First-principles data

NaHS (P4/nmm, tetragonal) was studied in SevenNet-l3i5+D3(BJ) (machine-learned potential), where its average volume per atom equals 18.5 Å³/atom. Within r2SCAN, Y2BiTe (Fd-3m) is found to have an average volume per atom of 30.5 Å³/atom. Sc4SiGe3 (Cm) was studied in r2SCAN, where its average volume per atom equals 18.8 Å³/atom. Within vdW-DF2, Na2AlBSe4 (I-4, tetragonal) is found to have an average volume per atom of 24.9 Å³/atom. Within PBEsol, Sc3Y4BN8 (P3m1, trigonal) is found to have an average volume per atom of 15.0 Å³/atom. Within r²SCAN+D3(BJ), HfZrSnS3Se3 (Cm) is found to have an average volume per atom of 24.3 Å³/atom. Within r2SCAN, RhSn4 (P3121, trigonal) (+2% biaxial strain parallel to (11-20)) is found to have an average volume per atom of 23.9 Å³/atom. ScTaPt4Ga2 (P-6m2) was studied in PBEsol, where its average volume per atom equals 16.4 Å³/atom. Within r2SCAN, ScSbS2 (C2/c, monoclinic) is found to have an average volume per atom of 23.8 Å³/atom. Within SCAN, kesterite CdCu2GeSe4 (I-4) is found to have an average volume per atom of 23.1 Å³/atom. Within r2SCAN, TiAuAg (I4mm, tetragonal) is found to have an average volume per atom of 16.9 Å³/atom. Hf3Ti2O10 (R-3m, rhombohedral) was studied in PET-OMat-S (machine-learned potential), where its average volume per atom equals 10.3 Å³/atom.